Calculated properties

CaNp$_{3}$O$_{12}$Rb$_{4}$ in Im$\bar{3}$m, cubic / DFT (r2SCAN) / electron density of states mass 5.6 m_e / effective density of conduction states at 300 K 3.4e+20 per cm³ / distance to the next conduction band of its spin 0.00 eV / hole density of states mass 48 m_e / effective density of valence states at 300 K 8.3e+21 per cm³ / distance to the next valence band of its spin 0.00 eV
Cs$_{2}$MgS$_{4}$Si in Fddd, orthorhombic / r2SCAN+rVV10 / electron density of states mass 0.36 m_e / effective density of conduction states at 300 K 5.4e+18 per cm³ / distance to the next conduction band 0.11 eV / hole mass 2.3 m_e / hole density of states mass 2.8 m_e / effective density of valence states at 300 K 1.2e+20 per cm³
H$_{2}$Ra in P6$_{3}$/mmc, hexagonal / DFT (r2SCAN) / electron density of states mass 0.92 m_e / effective density of conduction states at 300 K 2.2e+19 per cm³ / distance to the next conduction band 0.00 eV / hole mass 0.64 m_e / hole density of states mass 1.4 m_e / effective density of valence states at 300 K 4.1e+19 per cm³
thortveitite-type In$_{2}$O$_{7}$Si$_{2}$ / DFT (r2SCAN) / electron density of states mass 0.38 m_e / effective density of conduction states at 300 K 5.9e+18 per cm³ / distance to the next conduction band 3.39 eV / hole mass 5.7 m_e / hole density of states mass 14 m_e / effective density of valence states at 300 K 1.3e+21 per cm³
As$_{2}$O$_{7}$Rb$_{4}$ in C2, monoclinic / DFT (r2SCAN) / electron density of states mass 0.48 m_e / effective density of conduction states at 300 K 8.5e+18 per cm³ / distance to the next conduction band 2.42 eV / hole mass 15 m_e / hole density of states mass 14 m_e / effective density of valence states at 300 K 1.3e+21 per cm³
Be$_{3}$F$_{12}$K$_{2}$Mg$_{2}$ in P2$_{1}$3, cubic / DFT (r2SCAN) / electron density of states mass 0.60 m_e / effective density of conduction states at 300 K 1.2e+19 per cm³ / distance to the next conduction band 1.31 eV / hole mass 33 m_e / hole density of states mass 22 m_e / effective density of valence states at 300 K 2.5e+21 per cm³
In$_{2}$MoO$_{8}$U in Cmmm, orthorhombic / r2SCAN+U / electron density of states mass 20 m_e / effective density of conduction states at 300 K 2.3e+21 per cm³ / distance to the next conduction band of its spin 0.07 eV / hole mass 5.7 m_e / hole density of states mass 4.7 m_e / effective density of valence states at 300 K 2.6e+20 per cm³
F$_{3}$NZn$_{3}$ in Pm$\bar{3}$m, cubic / DFT (r2SCAN) / electron density of states mass 0.29 m_e / effective density of conduction states at 300 K 3.9e+18 per cm³ / distance to the next conduction band 2.55 eV / hole mass 0.82 m_e / hole density of states mass 1.8 m_e / effective density of valence states at 300 K 5.8e+19 per cm³